formula, symmetry, system, method, calculated E_g^dir [eV]
AsLi3Se4, #215, -, HSEsol, 1.086
Al2As3Ga, #20, on the lattice of GaAl2P3, DD-r2SCANH+SOC, 2.021
FeGe2 (iron digermanide), #136, -, PBE0, 1.999
Al2INaS3, #8, -2.25% biaxial strain in the (001) plane, PBEsol+D3(BJ), 2.420
AsP5, #8, -, r2SCAN+D4, 0.393
ordered Hg0.25Zn0.75S, #8, at 0.5 GPa, HSE06, 2.262
CuO2Rb5Te, #123, -, HSE06, 2.171
As2S2Se, #166, -, DSH, 1.388